Simulation summary

## the gas-phase reaction MgPh2 → MgPh + Ph
a collision-limit estimate on CCSD(T)//PBE0-D3(BJ) results
remark: not checked against measurements
log10 of the upper limit to the high-pressure-limit rate constant (s⁻¹) at 200 °C: -15.1
log10 of the upper limit to the high-pressure-limit rate constant (s⁻¹) at 300 °C: -9.1
log10 of the upper limit to the high-pressure-limit rate constant (s⁻¹) at 400 °C: -4.9

## gaseous PH2(OEt), name: ethoxyphosphine
ωB97M-V//ωB97X-D3(BJ) results
remark: not checked against measurements
vertical IE: 9.89 eV
adiabatic ionization energy: 8.76 eV

## gaseous NHBr⁺, triplet, cation of: bromohydridonitrogen
r2SCAN-D4//ωB97X-D3(BJ) results
remark: the singlet is spin-contaminated, so the true gap may differ much; a ground state's spin is unsure
singlet energy relative to the triplet (without ZPE): 0.15 eV

## the reaction BH2OC(CF3)(CHC(CF3)(O))* → BHOC(CF3)(CHC(CF3)(O))* + H* on Ir(211)
harmonic transition-state theory on optB88-vdW//rev-vdW-DF2 results
remark: the same calculation in rev-vdW-DF2 missed its lab check on barriers; the barrier may be far too high, as the path may not begin at the reactant's lowest pose
300 °C reverse rate constant per site at unit coverages, log10(k/s⁻¹): 3.3
log10 of the reactive sticking probability at 300 °C: 0.0

## free-standing ZrO2 slab (parent phase: monoclinic P21/c, orientation: (111), cation layers: 5), with 3 adsorbed H2O per face in a 49 Å² surface unit cell
r2SCAN+rVV10 results
remark: not checked against measurements; sensitive to the arrangement of H; the k-mesh can miss a band edge
mean IE of the two faces: 6.76 eV
mean electron affinity of the two faces: 2.44 eV
computed band-gap energy (counting any surface states): 4.32 eV

## hafnium monosilicide (HfSi) (space group Pnma), (111) face, outer planes as cut: Si/Hf/Hf/Si at depths of 0.0/0.3/0.6/0.9 Å, axes: 6.9 × 3.8 × 5.2 Å
rev-vdW-DF2 results
remark: not checked against measurements
workfunction: 4.27 eV

## In-Ga-Zn oxide (amorphous, 1:4:1 metal atomic ratio), Ga atom (with a share of the trapped electrons; neighbours O at 1.85, 1.85 and 1.97 Å; nearest metal Ga at 2.51 Å; 1.62 Å from the defect) at an O vacancy (charge 0; the missing O was bonded to 3 Ga; nearest metals Ga at 1.4 Å, Ga at 1.6 Å, Ga at 2.1 Å, Ga at 2.8 Å and Ga at 3.4 Å)
HSE06 on r2SCAN geometries results
remark: such values missed their lab check; a learned potential made the glass
⁷¹Ga quadrupole coupling constant (C_Q): 26.6 MHz
quadrupole asymmetry parameter η: 0.69

## amorphous In-Ga-Zn oxide (In:Ga:Zn = 1:3:6), Zn atom (bonded to 4 O; 3.75 Å from the defect) at an O vacancy (charge +2; the missing O was bonded to 1 Ga and 3 Zn; nearest metals Zn at 2.1 Å, Ga at 2.3 Å, Zn at 2.5 Å, Zn at 2.6 Å and Zn at 3.1 Å)
LAK on r2SCAN geometries results
remark: such values missed their lab check; a learned potential made the glass; includes a lasting rearrangement of the glass
nuclear quadrupole coupling constant C_Q of ⁶⁷Zn: 33.4 MHz

## ruthenium metal (Ru) (space group P6_3/mmc), randomly placed interstitial C atoms, 12.0 defects per 100 lattice sites
PBEsol results
typical nearest-neighbour C–C separation: 2.81 Å
typical distance d(C–Ru) to the closest Ru atom: 1.98 Å
typical nearest-neighbour Ru–Ru separation: 2.60 Å

## amorphous In2O3, In atom (bonded to 5 O at 2.06 to 2.23 Å), defect-free, quenched sample 4
r2SCAN results
remark: such values missed their lab check, which had only other elements; a learned potential made the glass
C_Q(¹¹⁵In): 124 MHz
quadrupole asymmetry parameter η: 0.49

## LiF(100), reaction Li* + F* + NMe3(g) → Li vacancy + LiF(NMe3)(g) at a top Li atom (originally bonded to 5 F), 1.18 nm² cell
HSE06-D3(BJ)//r2SCAN+rVV10 results
remark: not checked against measurements
energy of the overall reaction per atom removed: 3.32 eV

## Cl substituting for Si at the tetragonal MoSi2(110)/Ta-terminated WC-type TaN(0001) coincidence interface, interfacial solute density of one atom per 0.71 nm², 4:9 surface cells in coincidence at 0.1°, TaN side strained by 2.8% and 2.5%
r2SCAN results
remark: not checked against measurements; an idealized interface, with no sites tried inside the TaN; the host has moments that may be an artifact; the conductor would break within itself first
ΔEFS of a substitutional solute, bulk MoSi2 site to MoSi2 fracture surface (negative if bound): -5.07 eV